Computed values

When Hf2P3 in Cmcm is calculated with r²SCAN, the density is 8.328 g/cm³, the mean distance to the nearest neighbour is 2.481 Å, the lattice constant a is 3.516 Å, the lattice constant b is 29.36 Å, the lattice constant c is 3.477 Å and the mean distance from the P site to its first shell of neighbours is 2.537 Å.
When SrWNiAs2 in I-4m2 is calculated with MACE-MPA-0 (machine-learned potential) (remark: without LO-TO splitting), the top optical phonon is 191 cm-1.
We ran GGA-PBEsol on cubic Ru11Si5 in Pm-3m, no. 221 and found that its net moment is 0.19 μB/atom.
We ran HSE on Ag2CuPS4 in Fmm2 and found that its volume is 20.4 Å³/atom.
When D019 SnTi3 (+1.5% [0001] uniaxial strain) is calculated with PET-MAD-S 1.6 (machine-learned potential), the volume is 18.1 Å³/atom.
We ran r²SCAN on cubic PbS3Ti in Pm-3m, no. 221 and found that its density of states within about 0.2 eV of the Fermi level is 0.224 states/eV per atom.
When Mg4ZrTaFe2Rh8 in I4/mmm is calculated with GGA-PBEsol, the volume is 14.6 Å³/atom.
We ran HSE on monoclinic iron(III) oxybromide (FeOBr) in P2/c, no. 13 and found that its net moment is 0.00 μB/atom.
When orthorhombic Ag2GaMnSe4 in Fmm2, no. 42 is calculated with HSE, the largest spin moment on one atom is 4.317 μB.
We ran GGA-PBEsol on hexagonal CFe2Ga in P-6m2, no. 187 and found that its elastic constant C33 is 329.4 GPa, its elastic constant C44 is 85.13 GPa, its largest spin moment on one atom is 1.228 μB, its Poisson's ratio (Hill average) is 0.334, its longitudinal speed of sound in a polycrystal is 6.298 km/s and its transverse speed of sound in a polycrystal is 3.145 km/s.
When tetragonal AlCaPt2Sn in P4/nmm, no. 129 is calculated with MS-B86bl, the volume is 20.5 Å³/atom.
We ran HSE12 on trigonal AsHfSbTi in P3m1, no. 156 (ordered P3m1 structure with 12% unlike-atom pairs) and found that its computed band gap is 0.00 eV.
We ran rev-vdW-DF2 on trigonal HfMo3Se2Te6 in P3m1, no. 156 (-1.2% [0001] uniaxial strain) and found that its density of states within about 0.4 eV of the Fermi level is 0.283 states/eV per atom.
We ran PBEsol+D3 on Xe in Fm-3m and found that its computed smallest direct gap is 6.061 eV. As measured, Xe (solid, Fm-3m) has a band gap of 9.3 eV (55 K).
We ran r²SCAN on cubic IrMnMoTa in P-43m, no. 215 (remark: doubtful) and found that its net moment is 0.78 μB/atom.
When CaPtPd2 in P4/mmm is calculated with GGA-PBEsol, the density of states within about 0.2 eV of the Fermi level is 0.922 states/eV per atom, the mean Fermi velocity is 3.372 10⁵ m/s, the shear modulus (Hill average) is 51.16 GPa, the Young's modulus (Hill average) is 136.3 GPa, the elastic constant C11 is 180.5 GPa and the elastic constant C12 is 106.9 GPa.